DFT results

When a neutral fluorine monovacancy in tetragonal ordered Ba₀.₅Sr₀.₅CuSF (P4mm) (calculated in a cell of 32 atoms) is calculated with HSE06 hybrid DFT, the calculated max. energy gap near E_F is 1.320 eV, the calculated highest occupied to lowest unoccupied eigenvalue gap is 0.827 eV and the maximum atom-resolved spin moment is 0.041 Bohr magnetons.